DFT results

Formula  System  Theory  Remark  Result
shorted FeCAP made of (001)-oriented Pca21 ZrO₂ and Mo(110) electrodes  8 cation planes thick, bcc Mo strained to fit the film, abrupt single-domain model, polarization counted from cubic fluorite, with 1/2 H added for each outermost cation at its top interface, polarized toward the top interface, planes counted from the interface that the polarization points away from  r2SCAN+rVV10  not checked against measurements  electronic density of states D(E_F) in cation layer 1 0.091 per eV per cation; electronic density of states D(E_F) in cation layer 2 0.0057 per eV per cation; electronic density of states D(E_F) in cation layer 3 0.00030 per eV per cation; electronic density of states D(E_F) in cation layer 4 2.8e-05 per eV per cation; electronic density of states D(E_F) in cation layer 5 6e-05 per eV per cation; electronic density of states D(E_F) in cation layer 6 0.00072 per eV per cation
wurtzite-structured Ga₀.₆₇Sc₀.₃₃N(0001) thin film with boron-terminated ZrB₂(0001) top and bottom electrodes shorted together  film of 8 cation planes, ordered alloy, rarer cation arranged in zigzag chains, ZrB₂ in the AlB₂ structure strained in-plane to the film, abrupt interfaces and a single domain, plane 1 at the interface P points away from  r2SCAN+rVV10  not checked against measurements  electronic density of states D(E_F) in cation layer 1 0.013 per eV per cation; electronic density of states D(E_F) in cation layer 2 0.00076 per eV per cation; electronic density of states D(E_F) in cation layer 3 7.1e-05 per eV per cation; electronic density of states D(E_F) in cation layer 4 2.7e-05 per eV per cation; electronic density of states D(E_F) in cation layer 5 0.00014 per eV per cation; electronic density of states D(E_F) in cation layer 6 0.0010 per eV per cation
shorted capacitor of polar (Pca21) Hf0.5Zr0.5O2 (001) on Ti-ended TiN(111) and under Ta-ended TaN(111)  8 cation planes thick, ordered alloy, rock-salt TiN and rock-salt TaN strained to fit the film, abrupt single-domain model, polarization counted from cubic fluorite, polarized toward the top interface, planes counted from the interface that the polarization points away from  r2SCAN+rVV10  not checked against measurements  electronic density of states D(E_F) in cation layer 1 0.19 per eV per cation; electronic density of states D(E_F) in cation layer 2 0.0083 per eV per cation; electronic density of states D(E_F) in cation layer 3 0.00088 per eV per cation; electronic density of states D(E_F) in cation layer 4 7.2e-05 per eV per cation; electronic density of states D(E_F) in cation layer 5 5.5e-05 per eV per cation; electronic density of states D(E_F) in cation layer 6 0.00072 per eV per cation
a shorted capacitor of polar (Pca21) HfO2 (001) between Mo(110) electrodes  10 cation planes thick, bcc Mo strained to fit the film, abrupt single-domain model, polarization counted from cubic fluorite, planes counted from the interface that the polarization points away from  r2SCAN+rVV10  not checked against measurements  electronic density of states D(E_F) in cation layer 1 0.099 per eV per cation; electronic density of states D(E_F) in cation layer 2 0.0057 per eV per cation; electronic density of states D(E_F) in cation layer 3 0.00029 per eV per cation; electronic density of states D(E_F) in cation layer 4 1.8e-05 per eV per cation; electronic density of states D(E_F) in cation layer 5 1.6e-06 per eV per cation; electronic density of states D(E_F) in cation layer 6 3.6e-06 per eV per cation
a shorted capacitor of wurtzite Al0.67Sc0.33N (0001) between W(110) electrodes  8 cation planes thick, ordered alloy with zigzag chains of the rarer cation, bcc W strained to fit the film, abrupt single-domain model, polarized from bottom to top, with one N moved from the film's outermost layer into the electrode at the top interface, one per 83 Å², neutral cell, planes counted from the interface that the polarization points away from  r2SCAN+rVV10  not checked against measurements  electronic density of states D(E_F) in cation layer 1 0.050 per eV per cation; electronic density of states D(E_F) in cation layer 2 0.0051 per eV per cation; electronic density of states D(E_F) in cation layer 3 0.00073 per eV per cation; electronic density of states D(E_F) in cation layer 4 0.00012 per eV per cation; electronic density of states D(E_F) in cation layer 5 0.00039 per eV per cation; electronic density of states D(E_F) in cation layer 6 0.0015 per eV per cation
a shorted capacitor of monoclinic (P21/c) HfO2 (001) between Rh(110) electrodes  8 cation planes thick, clamped to the polar phase's lattice, twofold axis a along the polar phase's long axis, fcc Rh strained to fit the film, abrupt single-domain model, planes counted from an interface, mean of both sides  r2SCAN+rVV10  not checked against measurements  electronic density of states D(E_F) in cation layer 1 0.077 per eV per cation; electronic density of states D(E_F) in cation layer 2 0.00415 per eV per cation; electronic density of states D(E_F) in cation layer 3 0.00025 per eV per cation; electronic density of states D(E_F) in cation layer 4 1.5e-05 per eV per cation
short-circuited IrAl(110)/HfO₂(001)/IrAl(110) capacitor with a ferroelectric Pca2_1 film  8 cation planes thick, CsCl-type IrAl strained to fit the film, abrupt single-domain model, polarization counted from cubic fluorite, polarized from bottom to top, with one O moved from the film's outermost layer into the electrode at the top interface, one per 79 Å², neutral cell, planes counted from the interface that the polarization points away from  r2SCAN+rVV10  not checked against measurements  electronic density of states D(E_F) in cation layer 1 0.058 per eV per cation; electronic density of states D(E_F) in cation layer 2 0.0023 per eV per cation; electronic density of states D(E_F) in cation layer 3 0.00019 per eV per cation; electronic density of states D(E_F) in cation layer 4 1e-05 per eV per cation; electronic density of states D(E_F) in cation layer 5 2.5e-05 per eV per cation; electronic density of states D(E_F) in cation layer 6 0.00030 per eV per cation
a shorted capacitor of wurtzite Al0.86B0.14N (0001) between Si-ended CoSi2(111) electrodes  8 cation planes thick, ordered alloy with zigzag chains of the rarer cation, fluorite-type CoSi2 strained to fit the film, abrupt single-domain model, planes counted from the interface that the polarization points away from  r2SCAN+rVV10  not checked against measurements; the electrode is strained by up to 7.1%; an electrode reconstructed  electronic density of states D(E_F) in cation layer 1 0.0022 per eV per cation; electronic density of states D(E_F) in cation layer 2 0.00022 per eV per cation; electronic density of states D(E_F) in cation layer 3 2.7e-05 per eV per cation; electronic density of states D(E_F) in cation layer 4 7.2e-06 per eV per cation; electronic density of states D(E_F) in cation layer 5 4.2e-05 per eV per cation; electronic density of states D(E_F) in cation layer 6 0.00026 per eV per cation
shorted KNbO₃-based FeCAP (P4mm phase, (001) orientation) with Rh(001) electrodes  film 16 cation planes thick, bottom/top terminal layers NbO₂/KO, fcc Rh electrodes adopting the film's in-plane lattice parameter, abrupt, single-domain, polarization directed toward the upper interface, layer count begins at the interface the polarization points away from  r2SCAN+rVV10  not checked against measurements  electronic density of states D(E_F) in cation layer 1 0.14 per eV per cation; electronic density of states D(E_F) in cation layer 2 0.0038 per eV per cation; electronic density of states D(E_F) in cation layer 3 0.0065 per eV per cation; electronic density of states D(E_F) in cation layer 4 0.00013 per eV per cation; electronic density of states D(E_F) in cation layer 5 0.00050 per eV per cation; electronic density of states D(E_F) in cation layer 6 6.5e-06 per eV per cation
a shorted capacitor of polar (Pca21) Hf0.5Zr0.5O2 (001) between Ti-ended TiN(111) electrodes  8 cation planes thick, ordered alloy, rock-salt TiN strained to fit the film, abrupt single-domain model, polarization counted from cubic fluorite, with Ta in place of all the outermost cations and 1/2 O added for each outermost cation at its top interface, polarized away from the top interface, planes counted from the interface that the polarization points away from  r2SCAN+rVV10  not checked against measurements; the film became distorted at an interface  electronic density of states D(E_F) in cation layer 1 0.25 per eV per cation; electronic density of states D(E_F) in cation layer 2 0.012 per eV per cation; electronic density of states D(E_F) in cation layer 3 0.0014 per eV per cation; electronic density of states D(E_F) in cation layer 4 0.00023 per eV per cation; electronic density of states D(E_F) in cation layer 5 0.00079 per eV per cation; electronic density of states D(E_F) in cation layer 6 0.012 per eV per cation
polar Pca2_1 Hf₀.₅Zr₀.₅O₂(001) slab between the Ta faces of two TaN(111) electrodes shorted together  8 cation planes thick, ordered alloy, rock-salt TaN strained to fit the film, abrupt single-domain model, polarization counted from cubic fluorite, with 1 O added for each outermost cation at its top interface, polarized away from the top interface, planes counted from the interface that the polarization points away from  r2SCAN+rVV10  not checked against measurements  electronic density of states D(E_F) in cation layer 1 0.022 per eV per cation; electronic density of states D(E_F) in cation layer 2 0.0012 per eV per cation; electronic density of states D(E_F) in cation layer 3 0.00010 per eV per cation; electronic density of states D(E_F) in cation layer 4 1.2e-05 per eV per cation; electronic density of states D(E_F) in cation layer 5 5.7e-05 per eV per cation; electronic density of states D(E_F) in cation layer 6 0.00075 per eV per cation